Calculations on the reaction AlH3(N(CH3)3)* → AlH2(N(CH3)3)* + H* on Al-terminated Al3Ta(110) precovered with 7.2 CH3 per nm² (supercell area of 1.4 nm²) with harmonic transition-state theory on r2SCAN+rVV10//rev-vdW-DF2 (remark: the same calculation in rev-vdW-DF2 missed its lab check on clean surfaces' barriers; the layer has a lower arrangement that the search missed; any barrier to entering the layer is left out; only an estimate, as no saddle converged; may be too fast, as any rise to the separated fragments isn't counted) yield a log10 of the reactive sticking coefficient at 300 °C, neglecting site blocking by the layer of 0.0.

With HSE06, we obtain for interstitial H at the interfaces of Si3N4 on both polar surfaces of GaN (GaN side of interface 2, 2.5 Å in, N face (000-1) against Si3N4, bonds to 1 N when q = +1, to 2 Ga when q = -1) (remark: one site in one model; a metastable level; the H stays a proton, with its electrons on the stack's own atoms; this method missed its lab check) a thermodynamic charge-state transition energy (0/-1) from the valence band top of GaN of 2.80 eV, a distance below the GaN CBM of the Fermi level at which charge states 0 and -1 have equal formation energy of 0.41 eV, a 0/-1 trap level above the valence band edge of amorphous Si3N4 of 2.53 eV and a (0/-1) charge transition level below the CBM of amorphous Si3N4 of 1.91 eV.